Computed values

At the HSE06+SOC level, Ga0.875In0.125As/Al0.5In0.5P, (001) orientation, at the in-plane lattice constant of Ga0.875In0.125As shows a CBM of Al0.5In0.5P relative to Ga0.875In0.125As of 0.332 eV, a VBM of Ga0.875In0.125As relative to Al0.5In0.5P of 0.755 eV, a computed energy gap of Ga0.875In0.125As of 1.05 eV and a computed energy gap of Al0.5In0.5P of 2.14 eV.